r2SCAN+rVV10 gives one Fe atom on defect-free freestanding single-layer 1H-MoTe2 (adsorption geometry, 63-atom sheet under periodic boundary conditions) a highest filled level relative to the vacuum (on the atom's side) of -4.14 eV and a lowest empty level relative to the vacuum (on the atom's side) of -3.82 eV.
HSE06+rVV10 on r2SCAN+rVV10 geometries gives Cr adatom on a free-standing 1H-WS2 monolayer containing a single top-layer S vacancy (adsorption from the upper side, 80 sheet atoms per supercell) a highest filled level relative to the vacuum (on the atom's side) of -5.31 eV and a lowest empty level relative to the vacuum (on the atom's side) of -4.27 eV.
r2SCAN+rVV10 gives one Hf atom on free-standing monolayer 1H-WS2 with a vacancy of one W and all its six S neighbours (where it lands, in a periodic sheet of 74 atoms) a highest filled level relative to the vacuum (on the atom's side) of -5.59 eV and a lowest empty level relative to the vacuum (on the atom's side) of -5.32 eV.
HSE06+rVV10 on r2SCAN+rVV10 geometries gives one Zn atom on free-standing monolayer 1H-MoS2 with one Mo vacancy (where it lands, in a periodic sheet of 80 atoms) a highest filled level relative to the vacuum (on the atom's side) of -6.17 eV and a lowest empty level relative to the vacuum (on the atom's side) of -5.42 eV.
r2SCAN+rVV10 gives one Zn atom on defect-free freestanding single-layer 1H-WS2 (adsorption geometry, 81-atom sheet under periodic boundary conditions) a highest filled level relative to the vacuum (on the atom's side) of -5.81 eV and a lowest empty level relative to the vacuum (on the atom's side) of -4.00 eV.
HSE06+rVV10 on r2SCAN+rVV10 geometries predicts that isolated Re atom on a suspended pristine GaS monolayer (adsorption geometry, 64-atom sheet under periodic boundary conditions) has a highest filled level relative to the vacuum (on the atom's side) of -4.26 eV and a lowest empty level relative to the vacuum (on the atom's side) of -3.68 eV.
HSE06+rVV10 on r2SCAN+rVV10 geometries gives one Nb atom on defect-free freestanding single-layer 1H-MoSe2 (adsorption geometry, 81-atom sheet under periodic boundary conditions) a highest filled level relative to the vacuum (on the atom's side) of -4.51 eV and a lowest empty level relative to the vacuum (on the atom's side) of -3.52 eV.
r2SCAN+rVV10 gives Rh adatom on a free-standing 1H-MoSe2 monolayer with a V_Se2 column vacancy (top and bottom Se of the same column missing) (adsorption geometry, 79-atom sheet under periodic boundary conditions) a highest filled level relative to the vacuum (on the atom's side) of -5.25 eV and a lowest empty level relative to the vacuum (on the atom's side) of -4.57 eV.
r2SCAN+rVV10 predicts that one Ga atom on defect-free freestanding single-layer 1H-WS2 (adsorption geometry, 81-atom sheet under periodic boundary conditions) (remark: the spin state depends on the k-mesh) has a highest filled level relative to the vacuum (on the atom's side) of -3.73 eV and a lowest empty level relative to the vacuum (on the atom's side) of -3.66 eV.
HSE06+rVV10 on r2SCAN+rVV10 geometries predicts that lone Ca atom on a substrate-free h-BN monolayer having a divacancy (adsorption geometry, 70-atom sheet under periodic boundary conditions) has a highest filled level relative to the vacuum (on the atom's side) of -5.09 eV and a lowest empty level relative to the vacuum (on the atom's side) of -1.74 eV.
HSE06+rVV10 on r2SCAN+rVV10 geometries predicts that single W atom on freestanding 1H-WSe2 monolayer with two adjacent Se column vacancies (four Se atoms missing) (adsorption geometry, 77-atom sheet under periodic boundary conditions) has a highest filled level relative to the vacuum (on the atom's side) of -5.26 eV and a lowest empty level relative to the vacuum (on the atom's side) of -4.10 eV.
HSE06+rVV10 on r2SCAN+rVV10 geometries predicts that one Na atom on free-standing pristine monolayer 1H-WSe2 (where it lands, in a periodic sheet of 81 atoms) (remark: the spin state depends on the k-mesh) has a highest filled level relative to the vacuum (on the atom's side) of -3.10 eV and a lowest empty level relative to the vacuum (on the atom's side) of -2.83 eV.